We ran GGA-PBEsol on O at the Σ7 symmetric tilt grain boundary with [0001] tilt axis and (21$\bar{3}$0) boundary plane in hcp Ru (area per solute atom of 0.61 nm²) (remark: the same calculation in r2SCAN missed its lab check) and found that its segregation energy at the most stable site, relative to an interstitial site in bulk Ru (negative = favorable segregation) is -2.14 eV.